First-principles data

A manganese-for-tantalum substitution (MnTa) in Ta2W2O11 (R-3m, no. 166) was studied in r²SCAN+rVV10, against HSE06's band edges, where its E_C − E_D equals 3.45 eV, its acceptor level above the VBM equals 0.93 eV and its energy separation between the deepest defect level and the nearest band edge equals 1.09 eV.
A palladium-for-silicon substitution (PdSi) in 3C-SiC was studied in r²SCAN, against HSE06's band edges, where its E_C − E_D equals 0.99 eV, its acceptor level above the VBM equals 1.76 eV and its energy separation between the deepest defect level and the nearest band edge equals 0.99 eV.
Within r²SCAN, against HSE06's band edges, a germanium-for-bismuth substitution (GeBi) in Bi2O2S (Pnnm, no. 58) is found to have an E_C − E_D of 0.28 eV, an acceptor level above the VBM of 1.29 eV and an energy separation between the deepest defect level and the nearest band edge of 0.57 eV.
Within r²SCAN, against HSE06's band edges, a nitrogen interstitial defect (N_i) in Cu2GaAlS4 (I-4, no. 82) is found to have an E_C − E_D of 2.03 eV, an acceptor level above the VBM of 1.59 eV and an energy separation between the deepest defect level and the nearest band edge of 1.02 eV.
Within r²SCAN, against HSE06's band edges, a nickel interstitial defect (Ni_i) in Zn3Mo2O9 (P2_1/m, no. 11) is found to have an E_C − E_D of 1.15 eV, an acceptor level above the VBM of 4.02 eV and an energy separation between the deepest defect level and the nearest band edge of 1.89 eV.
A zinc interstitial defect (Zn_i) in WSe2 (P6_3/mmc, no. 194) was studied in r²SCAN+rVV10, against HSE06's band edges (remark: relaxed again to a volume 9% larger than its try's), where its E_C − E_D equals 0.71 eV and its energy separation between the deepest defect level and the nearest band edge equals 0.71 eV.
Sb on Zr's site in PbZrO3 (Pbam) was studied in r²SCAN, against HSE06's band edges, where its E_C − E_D equals 1.00 eV, its acceptor level above the VBM equals 2.86 eV and its energy separation between the deepest defect level and the nearest band edge equals 1.00 eV.
Interstitial Li in Zr3SnO8 (P-43m) was studied in r²SCAN, against HSE06's band edges, where its E_C − E_D equals 0.62 eV, its acceptor level above the VBM equals 5.15 eV and its energy separation between the deepest defect level and the nearest band edge equals 0.62 eV.
Interstitial Na in MgB7 (Imma) was studied in a hydrogen-like model (on r²SCAN's band mass) (remark: a hydrogen-like estimate), where its E_C − E_D equals 0.01 eV and its energy separation between the deepest defect level and the nearest band edge equals 0.01 eV.
A gallium-for-niobium substitution (GaNb) in Li8TaNb7O24 (R3, no. 146) was studied in r²SCAN, against HSE06's band edges, where its E_C − E_D equals 3.61 eV, its acceptor level above the VBM equals 1.43 eV, its energy separation between the deepest defect level and the nearest band edge equals 1.43 eV, its defect luminescence band maximum equals 1.83 eV and its classical capture barrier equals 0.59 eV.
Within r²SCAN, against HSE06's band edges, a phosphorus interstitial defect (P_i) in Si2ON2 (Cmc2_1, no. 36) is found to have an E_C − E_D of 4.11 eV, an acceptor level above the VBM of 3.46 eV and an energy separation between the deepest defect level and the nearest band edge of 3.14 eV.
A palladium-for-silver substitution (PdAg) in Ag2CuAsO4 (P1, no. 1) was studied in r²SCAN, against HSE06's band edges, where its E_C − E_D equals 0.48 eV, its energy separation between the deepest defect level and the nearest band edge equals 0.48 eV, its classical capture barrier equals 0.20 eV and its E_peak of the acceptor emission equals 0.41 eV.
A silver-for-tin substitution (AgSn) in TiSn7O16 (Immm, no. 71) was studied in r²SCAN, against HSE06's band edges, where its E_C − E_D equals 2.27 eV, its acceptor level above the VBM equals 1.56 eV and its energy separation between the deepest defect level and the nearest band edge equals 1.56 eV.
Within r²SCAN, against HSE06's band edges, interstitial Se in Pb3TiO5 (P21) is found to have an E_C − E_D of 2.49 eV, an acceptor level above the VBM of 1.71 eV and an energy separation between the deepest defect level and the nearest band edge of 1.71 eV.
A hydrogen interstitial defect (H_i) in Sc2Se3 (Fddd, no. 70) was studied in r²SCAN, against HSE06's band edges, where its E_C − E_D equals 0.27 eV, its energy separation between the deepest defect level and the nearest band edge equals 0.27 eV, its acceptor level above the VBM equals 1.19 eV and its ΔE_form(H_i, q = +1) at the VBM equals 0.68 eV.
A sodium interstitial defect (Na_i) in AgCuIn2Te2Se2 (C2, no. 5) was studied in a hydrogen-like model (on r²SCAN+rVV10's band mass) (remark: a hydrogen-like estimate), where its E_C − E_D equals 0.01 eV and its energy separation between the deepest defect level and the nearest band edge equals 0.01 eV.
A nickel interstitial defect (Ni_i) in monoclinic LaTaO4 (P2_1/c, no. 14) was studied in r²SCAN, against HSE06's band edges, where its E_C − E_D equals 1.15 eV and its energy separation between the deepest defect level and the nearest band edge equals 2.04 eV.
Within r²SCAN, against HSE06's band edges, a palladium-for-boron substitution (PdB) in c-BN is found to have an E_C − E_D of 4.14 eV, an acceptor level above the VBM of 3.58 eV and an energy separation between the deepest defect level and the nearest band edge of 2.21 eV.
Within r²SCAN, against HSE06's band edges, a lithium interstitial defect (Li_i) in polar orthorhombic HfO2 (Pca2_1, no. 29) is found to have an E_C − E_D of 0.89 eV, an acceptor level above the VBM of 5.39 eV and an energy separation between the deepest defect level and the nearest band edge of 0.89 eV.
Mn on Al's site in Ga3AlP4 (I-42m) was studied in r²SCAN, against HSE06's band edges, where its E_C − E_D equals 1.99 eV, its acceptor level above the VBM equals 0.76 eV and its energy separation between the deepest defect level and the nearest band edge equals 0.76 eV.
Within r²SCAN, against HSE06's band edges, a tin-on-phosphorus antisite defect (SnP) in chalcopyrite BeSnP2 is found to have an E_C − E_D of 1.25 eV, an acceptor level above the VBM of 0.90 eV and an energy separation between the deepest defect level and the nearest band edge of 0.74 eV.
Within r²SCAN, against HSE06's band edges, a phosphorus interstitial defect (P_i) in Al2CTe (I-42d, no. 122) is found to have an E_C − E_D of 0.15 eV and an energy separation between the deepest defect level and the nearest band edge of 0.52 eV.
Within r²SCAN, against HSE06's band edges, a silicon interstitial defect (Si_i) in Hf2ON2 (P1, no. 1) is found to have an E_C − E_D of 0.34 eV.
Within r²SCAN+rVV10, against HSE06's band edges, a chromium-for-carbon substitution (CrC) in C5H7ON3S·3H2O (P-1, no. 2) is found to have an E_C − E_D of 3.65 eV, an acceptor level above the VBM of 2.68 eV, an energy separation between the deepest defect level and the nearest band edge of 1.52 eV, a defect luminescence band maximum of 1.74 eV and a classical capture barrier of 0.80 eV.
Within a hydrogen-like model (on r²SCAN's band mass), a hydrogen interstitial defect (H_i) in In4Sn3O12 (P-1, no. 2) (remark: a hydrogen-like estimate) is found to have an E_C − E_D of 0.01 eV and an energy separation between the deepest defect level and the nearest band edge of 0.01 eV.
A lithium interstitial defect (Li_i) in Ga4TiO8 (C2/m, no. 12) was studied in r²SCAN, against HSE06's band edges, where its E_C − E_D equals 0.71 eV and its energy separation between the deepest defect level and the nearest band edge equals 0.71 eV.
A potassium-for-barium substitution (KBa) in Ba3SnO4 (Pmn2_1, no. 31) was studied in r²SCAN, against HSE06's band edges, where its E_C − E_D equals 2.23 eV and its depth of the impurity acceptor level above the top of the valence band equals 0.69 eV.
A chromium-for-silicon substitution (CrSi) in tetragonal SiS2 was studied in r²SCAN, against HSE06's band edges, where its E_C − E_D equals 3.41 eV, its energy depth of the deepest Cr-related level equals 2.09 eV and its acceptor level above the VBM equals 2.12 eV.
Within r²SCAN, against HSE06's band edges, the oxygen self-interstitial (O_i) in monoclinic Ba2TiO4 is found to have an E_C − E_D of 4.94 eV, an acceptor level above the VBM of 2.49 eV and an energy separation between the deepest defect level and the nearest band edge of 2.49 eV.
Within r²SCAN+rVV10, against HSE06's band edges, a chlorine interstitial defect (Cl_i) in AgCu3In4Te8 (P1, no. 1) is found to have an E_C − E_D of 0.85 eV, an acceptor level above the VBM of 0.42 eV and an energy separation between the deepest defect level and the nearest band edge of 0.42 eV.
Within a hydrogen-like model (on r²SCAN+rVV10's band mass), a beryllium interstitial defect (Be_i) in Hg2ZnSe3 (Cc, no. 9) (remark: a hydrogen-like estimate) is found to have an E_C − E_D of 0.00 eV and an energy separation between the deepest defect level and the nearest band edge of 0.01 eV.
Interstitial S in CdZn3Se4 (P-43m) was studied in r²SCAN, against HSE06's band edges, where its E_C − E_D equals 1.73 eV and its energy separation between the deepest defect level and the nearest band edge equals 0.36 eV.